| formula | symmetry | system | functional | result |
|---|---|---|---|---|
| YSeI | #59 | on the lattice of YSI | SCAN+rVV10 | calculated smallest direct gap 2.466 eV |
| Sb4O2S2TeSe | #8 | -2% uniaxial strain along [010] | HSE06+D3(BJ) | calculated smallest direct gap 1.138 eV |
| YScIn2N4 | #99 | +2% biaxial strain in the (001) plane, other dimensions held | HISS | calculated smallest direct gap 2.363 eV; energy relative to the unstrained cell 12.87 meV/atom; mean in-plane stress, positive in tension 7.732 GPa |
| Na2ScInCl6 | R3 | on the lattice of Na2ScInBr6 | B3PW91 | calculated smallest direct gap 4.852 eV |
| MgZnNa2F6 | #225 | - | DD-PBE0 | calculated smallest direct gap 11.26 eV |
| CsNa2BN2 | #139 | - | LDA | calculated smallest direct gap 2.703 eV |
| Ca2Y4SO7 | R3m | on the lattice of Ca2In4SO7 | DSH | calculated smallest direct gap 5.842 eV |
| ScGaAlN3 | #44 | +1.5% uniaxial strain along [010], other dimensions held | HSE | calculated smallest direct gap 3.369 eV |